{"formula": "Au3Ga2Al", "case": "(001)-oriented film, thickness ≈ 10 Å, indexed as {001} in the underlying tetragonal cell, Cu substituted for the outermost Au", "xc": "r²SCAN", "electron work function [eV]": 3.96}
{"formula": "L12 FePd3(311) surface", "case": "d_slab = 5.8 Å", "xc": "r²SCAN", "electron work function [eV]": 4.47}
{"formula": "orthorhombic ScSe5", "sg": "Cmcm", "case": "2D sheet, thickness 1 layer", "xc": "r2SCAN+D3(BJ)", "remark": "doubtful", "electron work function [eV]": 5.73}
{"formula": "rhombohedral Sc2In2S(11-20) surface", "sg": "R-3m", "case": "d_slab = 5.2 Å", "xc": "GGA-PBEsol", "electron work function [eV]": 3.63}
{"formula": "TaNb11", "case": "(001) film, about 15 Å thick, with Cr for the outermost Nb", "xc": "HSEsol", "remark": "doubtful", "electron work function [eV]": 3.92}
{"formula": "tetragonal MgHf2Ni2(100) surface", "sg": "P4/mbm", "case": "d_slab = 10.8 Å", "xc": "vdW-DF-cx", "electron work function [eV]": 3.95}
{"formula": "tetragonal Hf5Se4(110) surface", "sg": "I4/m", "case": "d_slab = 14.6 Å", "xc": "HSE", "electron work function [eV]": 3.38}
{"formula": "hexagonal NbCuSe2(11-20) surface", "sg": "P63mc", "case": "d_slab = 3.5 Å", "xc": "r²SCAN", "electron work function [eV]": 4.78}
{"formula": "monoclinic TaNbMoP3(010) surface", "sg": "Cm", "case": "d_slab = 6.5 Å", "xc": "AM05", "electron work function [eV]": 3.99}
{"formula": "Ta5W2", "sg": "R-3m", "case": "(0001) surface, 19.5 Å film", "xc": "HSE", "electron work function [eV]": 3.65}
{"formula": "rhombohedral CoCuSn4(11-20) surface", "sg": "R-3m", "case": "d_slab = 4.4 Å", "xc": "r²SCAN", "electron work function [eV]": 4.36}
{"formula": "MgLaAg2", "sg": "P63/mmc", "case": "(10-10) surface, 4.2 Å film", "xc": "GGA-PBEsol", "electron work function [eV]": 3.13}
{"formula": "monoclinic Ag2GaAl6(100) surface", "sg": "C2/m", "case": "d_slab = 8.5 Å", "xc": "r²SCAN", "electron work function [eV]": 4.10}
{"formula": "tetragonal Ti5Ru(110) surface", "sg": "P4/mmm", "case": "d_slab = 8.5 Å", "xc": "MS1", "electron work function [eV]": 4.06}
{"formula": "trigonal WMo2O8", "sg": "P-3m1", "case": "2D sheet, 2L", "xc": "HSE", "electron work function [eV]": 6.03}
{"formula": "trigonal Mg2Sc3Pd4(0001) surface", "sg": "P-3m1", "case": "d_slab = 8.7 Å", "xc": "r2SCAN+SOC", "electron work function [eV]": 2.79}
{"formula": "tetragonal HfTa5Mo4(110) surface", "sg": "P4/mmm", "case": "d_slab = 4.5 Å", "xc": "HSE", "electron work function [eV]": 4.49}
{"formula": "orthorhombic Ni5Si2(010) surface", "sg": "Cccm", "case": "d_slab = 11.0 Å", "xc": "GGA-PBEsol", "electron work function [eV]": 4.62}
{"formula": "Zr4CuGa", "sg": "P4/mcc", "case": "(101) surface, 8.1 Å film", "xc": "GGA-PBEsol", "electron work function [eV]": 3.65}
{"formula": "NbPt2", "case": "(110)-oriented film, approximately 10 Å thick, with Ta on the outermost Nb sites", "xc": "WC", "electron work function [eV]": 4.97}
{"formula": "tetragonal ordered Hf0.5Zr0.5Ag(110) surface", "sg": "P4mm", "case": "d_slab = 12.1 Å", "xc": "HSE", "electron work function [eV]": 4.26}
{"formula": "rhombohedral PtAgCu2(11-20) surface", "sg": "R-3m", "case": "d_slab = 5.4 Å", "xc": "BEEF-vdW", "electron work function [eV]": 4.78}
{"formula": "tetragonal MgNiSi(100) surface", "sg": "P4/nmm", "case": "d_slab = 7.7 Å", "xc": "WC", "electron work function [eV]": 4.17}
{"formula": "tetragonal Co2PtSi2(100) surface", "sg": "P4/mbm", "case": "d_slab = 13.2 Å", "xc": "GGA-PBEsol", "remark": "doubtful: a missing or small moment may come from starting with too little spin, or none", "electron work function [eV]": 4.94}